1. Co5Ni (P4/mmm, tetragonal): DFT-PBEsol K_0 241 GPa
2. TiSi5C6 (P3m1): PET-OMAD-S (machine-learned potential) elastic modulus C44 75.34 GPa, Poisson's ratio (Hill) 0.251, polycrystalline P-wave velocity 10.36 km/s, polycrystalline transverse sound velocity 5.979 km/s, Θ_D (elastic) 894.7 K
3. HgIn2Te3Se (Cm, monoclinic): DFT-PBEsol directionally averaged hole effective mass (harmonic mean) 0.487 m₀, arithmetic mean of the Voigt and Reuss shear moduli 14.32 GPa, Young's modulus E in the Hill approximation 36.97 GPa, maximum phonon frequency at Γ (simulation cell) 188.9 cm-1, energy relative to the composition-weighted average of HgIn2Se4 and HgIn2Te4 in their P-42m forms 6.069 meV/atom, Poisson's ratio (Hill) 0.291
4. Zr2InC MAX phase (P63/mmc, hexagonal): DFT-PBEsol basal-plane ρ_e-ph at room temperature 10.66 μΩ-cm, c-axis electron-phonon resistivity at room temperature 55.08 μΩ-cm, λ_ep 0.167, electron mean free path (EMFP) at room temperature 14.64 nm
5. TiFeCoSi (F-43m, cubic), (001)-plane biaxial strain: +1.5%, cell clamped out of plane: PBEsol+DMFT maximum PM-phase persistent d-shell moment 0.529 μ_B, maximum equal-time d-shell moment 1.711 μ_B, m*/m_band 1.822
6. Sc2C (R-3m, rhombohedral): MS-B86bl V/N 18 Å^3/atom
7. Ti3Ta2NbFe3Ru3 (Cmm2, orthorhombic): DFT-PBEsol density of electronic states g(E) within roughly 0.4 eV on either side of the Fermi level 0.706 states/eV per atom, electron spin polarization in an energy window around E_F 38.83 %, arithmetic mean of the Voigt and Reuss shear moduli 87.60 GPa, Young's modulus E in the Hill approximation 232.9 GPa, maximum local spin moment 1.032 μ_B, Poisson's ratio (Hill) 0.329
8. ordered TaW0.5Mo0.5 (Fm-3m, cubic): MS2 V/N 16 Å^3/atom
9. In4BP5 (R3m, rhombohedral): hybrid DFT (HSE06) V/N 23 Å^3/atom
10. NbAgCo4 (F-43m, cubic): hybrid DFT (HSE06) density of electronic states g(E) within roughly 0.2 eV on either side of the Fermi level 0.604 states/eV per atom, electron spin polarization in an energy window around E_F -51.82 %, maximum local spin moment 2.025 μ_B
11. Cd4HgS4Te (Imm2), -1% biaxial strain in the (001) plane: DFT (r2SCAN) (remark: without LO-TO splitting) top zone-centre optical mode 278 cm-1
12. HfZrCSe (R3m), on the lattice of HfZrCS: GAM density of electronic states g(E) within roughly 0.2 eV on either side of the Fermi level 0.105 states/eV per atom
13. Sc2VPO8 (I-4m2, tetragonal): HSE06+BSE E_B of the lowest-lying direct exciton 0.877 eV, E_opt (first bright exciton) 3.827 eV, BSE refractive index at 589 nm 2.143
14. MoO3 (P4/ncc, tetragonal): hybrid DFT (HSE06) maximum phonon frequency at Γ (simulation cell) 1076 cm-1
15. V3Ru (Fm-3m, cubic): DFT-PBEsol λ_ep 0.235, electron mean free path (EMFP) at room temperature 12.59 nm
16. LiFeF6 (P312, trigonal), in the LiRuF6 lattice: GAM lowest zone-centre optic mode frequency (negative when imaginary) 93.42 cm-1